Relaxed structures from a DFT study of CH3 adsorbed on Al-terminated RuAl(100) precovered with 1.9 tmm per nm²

They can include metastable forms and reference structures, such as a clean host or a free molecule. Learned potentials proposed many of the starting structures, and made any amorphous part.

A slab (Al48C9H15Ru36), relaxed in rev-vdW-DF2 with the first 48 atoms held:
108
Lattice="10.7907 0 0 -4.1503 9.9606 0 0 0 25" pbc="T T F"
Al 0 0 6
Al 4.15 0.83 6
Al 8.3 1.66 6
Al 1.66 2.49 6
Al 5.81 3.32 6
Al -0.83 4.15 6
Al 3.32 4.98 6
Al 7.471 5.81 6
Al 0.83 6.64 6
Al 4.98 7.471 6
Al -1.66 8.3 6
Al 2.49 9.131 6
Ru 2.075 0.415 7.496
Ru 6.225 1.245 7.496
Ru -0.415 2.075 7.496
Ru 3.735 2.905 7.496
Ru 7.886 3.735 7.496
Ru 1.245 4.565 7.496
Ru 5.395 5.395 7.496
Ru -1.245 6.225 7.496
Ru 2.905 7.056 7.496
Ru 7.055 7.886 7.496
Ru 0.415 8.716 7.496
Ru 4.565 9.546 7.496
Al 0 0 8.993
Al 4.15 0.83 8.993
Al 8.3 1.66 8.993
Al 1.66 2.49 8.993
Al 5.81 3.32 8.993
Al -0.83 4.15 8.993
Al 3.32 4.98 8.993
Al 7.471 5.81 8.993
Al 0.83 6.64 8.993
Al 4.98 7.471 8.993
Al -1.66 8.3 8.993
Al 2.49 9.131 8.993
Ru 2.075 0.415 10.489
Ru 6.225 1.245 10.489
Ru -0.415 2.075 10.489
Ru 3.735 2.905 10.489
Ru 7.886 3.735 10.489
Ru 1.245 4.565 10.489
Ru 5.395 5.395 10.489
Ru -1.245 6.225 10.489
Ru 2.905 7.056 10.489
Ru 7.055 7.886 10.489
Ru 0.415 8.716 10.489
Ru 4.565 9.546 10.489
Al 10.758 0.011 11.987
Al 4.173 0.844 11.988
Al 8.276 1.622 12.007
Al 1.668 2.496 11.96
Al 5.833 3.294 11.987
Al -0.841 4.132 11.975
Al 3.286 4.974 11.978
Al 7.473 5.82 11.959
Al 0.847 6.665 11.97
Al 4.984 7.497 11.989
Al -1.653 8.267 11.978
Al 2.508 9.156 12.011
Ru 2.079 0.374 13.432
Ru 5.357 5.383 13.432
Ru -0.429 2.08 13.521
Ru 3.785 2.922 13.534
Ru 7.896 3.724 13.52
Ru 1.204 4.569 13.493
Ru -1.225 6.188 13.491
Ru 2.954 7.052 13.54
Ru 7.052 7.938 13.534
Ru 0.394 8.759 13.539
Ru 6.163 1.281 13.643
Ru 4.623 9.502 13.644
Al 1.678 2.483 14.674
Al 7.458 5.824 14.672
Al 0.844 6.661 14.735
Al 8.293 1.649 14.804
Al 2.487 9.125 14.804
Al 3.238 4.95 14.928
Al -1.655 8.211 14.926
Al 0.118 0.064 15.033
Al 4.009 0.847 15.03
Al 5.826 3.452 15.031
Al 5.053 7.346 15.031
Al -0.836 4.141 15.081
C 0.814 0.216 17.064
C 3.311 0.708 17.062
C 5.702 4.149 17.062
C -0.83 4.151 17.092
C 3.373 4.982 17.053
C 4.771 5.26 17.149
C 5.202 6.645 17.063
C -1.677 8.343 17.052
C -1.954 9.741 17.149
H 0.643 1.257 17.373
H 3.068 1.73 17.386
H 3.051 3.988 17.385
H 6.73 4.389 17.37
H 2.695 5.78 17.377
H 6.241 6.81 17.381
H -2.473 7.665 17.382
H -0.68 8.02 17.375
H 9.394 3.305 17.523
H 0.195 4.088 17.5
H -1.276 5.076 17.5
H 4.208 0.342 17.583
H 5.34 3.251 17.584
H 4.524 7.334 17.589
H 6.763 9.498 17.587

A slab (Al48C9H15Ru36), relaxed in rev-vdW-DF2 with the first 48 atoms held:
108
Lattice="10.7907 0 0 -4.1503 9.9606 0 0 0 25" pbc="T T F"
Al 0 0 6
Al 4.15 0.83 6
Al 8.3 1.66 6
Al 1.66 2.49 6
Al 5.81 3.32 6
Al -0.83 4.15 6
Al 3.32 4.98 6
Al 7.471 5.81 6
Al 0.83 6.64 6
Al 4.98 7.471 6
Al -1.66 8.3 6
Al 2.49 9.131 6
Ru 2.075 0.415 7.496
Ru 6.225 1.245 7.496
Ru -0.415 2.075 7.496
Ru 3.735 2.905 7.496
Ru 7.886 3.735 7.496
Ru 1.245 4.565 7.496
Ru 5.395 5.395 7.496
Ru -1.245 6.225 7.496
Ru 2.905 7.056 7.496
Ru 7.055 7.886 7.496
Ru 0.415 8.716 7.496
Ru 4.565 9.546 7.496
Al 0 0 8.993
Al 4.15 0.83 8.993
Al 8.3 1.66 8.993
Al 1.66 2.49 8.993
Al 5.81 3.32 8.993
Al -0.83 4.15 8.993
Al 3.32 4.98 8.993
Al 7.471 5.81 8.993
Al 0.83 6.64 8.993
Al 4.98 7.471 8.993
Al -1.66 8.3 8.993
Al 2.49 9.131 8.993
Ru 2.075 0.415 10.489
Ru 6.225 1.245 10.489
Ru -0.415 2.075 10.489
Ru 3.735 2.905 10.489
Ru 7.886 3.735 10.489
Ru 1.245 4.565 10.489
Ru 5.395 5.395 10.489
Ru -1.245 6.225 10.489
Ru 2.905 7.056 10.489
Ru 7.055 7.886 10.489
Ru 0.415 8.716 10.489
Ru 4.565 9.546 10.489
Al 4.165 0.819 11.971
Al 8.279 1.646 11.98
Al 1.653 2.508 11.958
Al 5.828 3.331 11.973
Al -0.826 4.155 11.989
Al 3.319 4.95 11.978
Al 7.482 5.833 11.996
Al 0.814 6.658 11.985
Al 5.003 7.486 11.985
Al -1.676 8.246 12.005
Al 2.494 9.147 11.976
Al 6.627 9.958 11.984
Ru 2.079 0.374 13.435
Ru 2.921 7.026 13.435
Ru -0.433 2.082 13.502
Ru 3.754 2.876 13.489
Ru 7.919 3.745 13.522
Ru 1.226 4.62 13.536
Ru 5.367 5.427 13.53
Ru 0.374 8.725 13.546
Ru 6.175 1.245 13.553
Ru -1.18 6.192 13.585
Ru 7.019 7.93 13.601
Ru 4.617 9.535 13.571
Al 1.659 2.496 14.666
Al 2.488 9.111 14.709
Al 8.287 1.649 14.776
Al 5.822 3.348 14.767
Al 7.471 5.826 14.76
Al 3.311 4.897 14.921
Al 0.109 0.081 15.027
Al 4.023 0.818 15.015
Al 0.958 6.71 15.014
Al 4.881 7.46 15.03
Al -1.665 8.218 14.961
Al -0.797 4.129 15.105
C 3.32 0.726 17.046
C 3.289 5.018 17.046
C 1.689 6.898 17.047
C 0.805 0.292 17.051
C -0.843 4.049 17.117
C 3.058 6.425 17.142
C 4.201 7.319 17.066
C -1.729 8.384 17.087
C -1.972 9.787 17.148
H 0.657 1.344 17.332
H 3.103 1.762 17.345
H 1.56 7.95 17.34
H 2.464 4.371 17.366
H 4.273 4.663 17.376
H -2.554 7.732 17.4
H -0.75 8.038 17.432
H 3.99 8.349 17.387
H 9.284 3.243 17.477
H 4.201 0.348 17.586
H 0.148 3.865 17.568
H -1.221 4.99 17.555
H 0.979 6.253 17.586
H 5.085 6.922 17.587
H 6.743 9.606 17.599

A slab (Al48C9H15Ru36), relaxed in rev-vdW-DF2 with the first 48 atoms held:
108
Lattice="10.7907 0 0 -4.1503 9.9606 0 0 0 25" pbc="T T F"
Al 0 0 6
Al 4.15 0.83 6
Al 8.3 1.66 6
Al 1.66 2.49 6
Al 5.81 3.32 6
Al -0.83 4.15 6
Al 3.32 4.98 6
Al 7.471 5.81 6
Al 0.83 6.64 6
Al 4.98 7.471 6
Al -1.66 8.3 6
Al 2.49 9.131 6
Ru 2.075 0.415 7.496
Ru 6.225 1.245 7.496
Ru -0.415 2.075 7.496
Ru 3.735 2.905 7.496
Ru 7.886 3.735 7.496
Ru 1.245 4.565 7.496
Ru 5.395 5.395 7.496
Ru -1.245 6.225 7.496
Ru 2.905 7.056 7.496
Ru 7.055 7.886 7.496
Ru 0.415 8.716 7.496
Ru 4.565 9.546 7.496
Al 0 0 8.993
Al 4.15 0.83 8.993
Al 8.3 1.66 8.993
Al 1.66 2.49 8.993
Al 5.81 3.32 8.993
Al -0.83 4.15 8.993
Al 3.32 4.98 8.993
Al 7.471 5.81 8.993
Al 0.83 6.64 8.993
Al 4.98 7.471 8.993
Al -1.66 8.3 8.993
Al 2.49 9.131 8.993
Ru 2.075 0.415 10.489
Ru 6.225 1.245 10.489
Ru -0.415 2.075 10.489
Ru 3.735 2.905 10.489
Ru 7.886 3.735 10.489
Ru 1.245 4.565 10.489
Ru 5.395 5.395 10.489
Ru -1.245 6.225 10.489
Ru 2.905 7.056 10.489
Ru 7.055 7.886 10.489
Ru 0.415 8.716 10.489
Ru 4.565 9.546 10.489
Al 10.768 0.008 11.978
Al 4.16 0.844 11.979
Al 8.279 1.669 11.99
Al 1.663 2.51 11.968
Al 5.841 3.286 11.986
Al -0.814 4.151 12.003
Al 3.293 4.976 11.977
Al 7.476 5.826 11.984
Al 0.803 6.641 11.99
Al 4.985 7.489 11.964
Al -1.64 8.249 11.987
Al 2.501 9.132 11.982
Ru 2.076 0.376 13.423
Ru 5.389 5.359 13.428
Ru -0.42 2.088 13.52
Ru 3.775 2.932 13.526
Ru 2.906 7.04 13.509
Ru 7.089 7.918 13.526
Ru 0.391 8.749 13.541
Ru 6.174 1.219 13.558
Ru 7.898 3.791 13.56
Ru 1.26 4.586 13.562
Ru -1.301 6.156 13.581
Ru 4.604 9.569 13.556
Al 1.687 2.479 14.692
Al 5.009 7.456 14.704
Al 8.28 1.686 14.763
Al 0.805 6.656 14.766
Al 2.498 9.114 14.786
Al 5.846 3.272 14.942
Al -1.646 8.219 14.944
Al 0.108 0.048 15.001
Al 4.008 0.85 14.997
Al 3.408 4.996 15.006
Al 7.319 5.838 15.007
Al -0.805 4.125 15.118
C 0.782 0.199 17.036
C 3.265 0.772 17.029
C 4.081 5.163 17.039
C 6.558 5.771 17.038
C 5.835 3.417 17.067
C -0.731 4.085 17.129
C 5.487 4.797 17.136
C -1.645 8.385 17.071
C -1.97 9.77 17.132
H 0.578 1.234 17.348
H 2.979 1.796 17.309
H 3.865 6.196 17.346
H 6.261 6.794 17.314
H 5.08 2.701 17.407
H 6.854 3.157 17.376
H -2.409 7.684 17.419
H -0.629 8.108 17.377
H 0.268 3.776 17.487
H 4.159 0.456 17.59
H 9.331 3.389 17.582
H 3.425 4.459 17.574
H -0.924 5.081 17.567
H 7.459 5.464 17.591
H 6.754 9.461 17.561

A slab (Al48C8H12Ru36), relaxed in rev-vdW-DF2 with the first 48 atoms held:
104
Lattice="10.7907 0 0 -4.1503 9.9606 0 0 0 25" pbc="T T F"
Al 0 0 6
Al 4.15 0.83 6
Al 8.3 1.66 6
Al 1.66 2.49 6
Al 5.81 3.32 6
Al -0.83 4.15 6
Al 3.32 4.98 6
Al 7.471 5.81 6
Al 0.83 6.64 6
Al 4.98 7.471 6
Al -1.66 8.3 6
Al 2.49 9.131 6
Ru 2.075 0.415 7.496
Ru 6.225 1.245 7.496
Ru -0.415 2.075 7.496
Ru 3.735 2.905 7.496
Ru 7.886 3.735 7.496
Ru 1.245 4.565 7.496
Ru 5.395 5.395 7.496
Ru -1.245 6.225 7.496
Ru 2.905 7.056 7.496
Ru 7.055 7.886 7.496
Ru 0.415 8.716 7.496
Ru 4.565 9.546 7.496
Al 0 0 8.993
Al 4.15 0.83 8.993
Al 8.3 1.66 8.993
Al 1.66 2.49 8.993
Al 5.81 3.32 8.993
Al -0.83 4.15 8.993
Al 3.32 4.98 8.993
Al 7.471 5.81 8.993
Al 0.83 6.64 8.993
Al 4.98 7.471 8.993
Al -1.66 8.3 8.993
Al 2.49 9.131 8.993
Ru 2.075 0.415 10.489
Ru 6.225 1.245 10.489
Ru -0.415 2.075 10.489
Ru 3.735 2.905 10.489
Ru 7.886 3.735 10.489
Ru 1.245 4.565 10.489
Ru 5.395 5.395 10.489
Ru -1.245 6.225 10.489
Ru 2.905 7.056 10.489
Ru 7.055 7.886 10.489
Ru 0.415 8.716 10.489
Ru 4.565 9.546 10.489
Al 10.761 -0.001 11.986
Al 4.175 0.844 11.993
Al 8.273 1.619 12.006
Al 1.668 2.495 11.957
Al 5.821 3.293 11.986
Al -0.841 4.135 11.958
Al 3.298 4.976 11.975
Al 7.472 5.82 11.957
Al 0.848 6.668 11.969
Al 4.983 7.499 11.993
Al -1.655 8.279 11.975
Al 2.508 9.158 12.016
Ru 2.081 0.384 13.437
Ru 5.364 5.389 13.437
Ru -0.427 2.052 13.513
Ru 3.774 2.919 13.538
Ru 7.868 3.716 13.513
Ru 1.232 4.574 13.482
Ru -1.233 6.218 13.483
Ru 2.952 7.054 13.546
Ru 7.052 7.927 13.539
Ru 0.395 8.759 13.546
Ru 6.165 1.281 13.653
Ru 4.621 9.504 13.652
Al 1.673 2.483 14.683
Al 7.459 5.82 14.684
Al 0.843 6.661 14.739
Al 8.293 1.649 14.819
Al -0.835 4.143 14.766
Al 2.486 9.125 14.812
Al 3.262 4.957 14.926
Al -1.66 8.239 14.927
Al 0.124 0.038 15.035
Al 4.011 0.85 15.036
Al 5.797 3.45 15.036
Al 5.051 7.35 15.036
C 0.817 0.21 17.068
C 3.314 0.715 17.075
C 5.687 4.158 17.069
C 3.362 4.996 17.054
C 5.191 6.657 17.076
C -1.664 8.348 17.055
C 4.759 5.273 17.158
C -1.947 9.744 17.158
H 0.642 1.252 17.372
H 3.066 1.738 17.39
H 3.037 4.001 17.38
H 6.716 4.399 17.373
H 2.681 5.796 17.368
H 6.23 6.822 17.391
H -2.456 7.665 17.382
H -0.664 8.029 17.37
H 4.211 0.354 17.602
H 5.326 3.263 17.599
H 4.512 7.346 17.6
H 6.771 9.491 17.597
